Calculated properties

We ran DFT (LDA) on calcite-type VBO3 (R-3c) and found that its electronic DOS in a window of about ±0.2 eV centered on the Fermi energy is 0.447 states/eV per atom, its degree of spin polarisation around EF is 100 % and its maximum local spin moment is 1.876 μ_B.

We ran PW91 on rutile NbO2 (P4_2/mnm) and found that its electronic DOS in a window of about ±0.2 eV centered on the Fermi energy is 0.524 states/eV per atom.

When cubic perovskite SrNbO3 (Pm-3m) (-0.75% biaxial strain in the (001) plane) is calculated with DFT-PBE, the electronic DOS in a window of about ±0.2 eV centered on the Fermi energy is 0.246 states/eV per atom, the strain energy is 1.750 meV atom⁻¹ and the mean in-plane stress σ∥ (positive = tensile) is -2.776 GPa.

We ran DFT (LDA) on GeGa2Te4 (R3m) (remark: doubtful) and found that its electronic DOS in a window of about ±0.2 eV centered on the Fermi energy is 0.231 states/eV per atom.